Computed values

SiH4(a) → SiH3(a) + H(a) on Si-terminated Mo3Si(110) predosed to a coverage of 17.7 O atoms/nm², 1.35 nm² cell / rev-vdW-DF2 (remark: the layer has a lower arrangement that the search missed; the surface itself rearranges; the layer rearranges into a lower form than its reference; may include a further rebuilding of the surface; a reactant or product has no intact minimum) / dTS(Si-H), breaking bond 2.08 Å / ν‡ (magnitude of the imaginary frequency, fixed slab) 959 cm^-1 / net adsorbate charge at the transition state from Bader analysis 0.05 e
splitting of surface-bound SiHCl3 into surface-bound SiCl3 and one hydrogen adatom on the nickel/silicon-terminated (010) face of NiSi (b the shortest axis, c the longest) / rev-vdW-DF2 / dTS(Si-H), breaking bond 1.89 Å / ν‡ (magnitude of the imaginary frequency, fixed slab) 40 cm^-1 / net adsorbate charge at the transition state from Bader analysis -0.99 e / ZPE correction to the forward barrier -0.01 eV
the reaction SiHF2* → SiF2* + H* on Ir(100) / rev-vdW-DF2 (remark: the saddle is mainly another motion than the bond's breaking) / dTS(Si-H), breaking bond 1.50 Å / ν‡ (magnitude of the imaginary frequency, fixed slab) 27 cm^-1 / net adsorbate charge at the transition state from Bader analysis 0.40 e / ZPE correction to the forward barrier -0.01 eV
elementary step SiH3Br* → SiH2Br* + H* on the Si-terminated ZrSi2(021) surface, axes c < a < b / rev-vdW-DF2 / dTS(Si-H), breaking bond 1.66 Å / ν‡ (magnitude of the imaginary frequency, fixed slab) 151 cm^-1 / net adsorbate charge at the transition state from Bader analysis -0.29 e / ZPE correction to the forward barrier -0.05 eV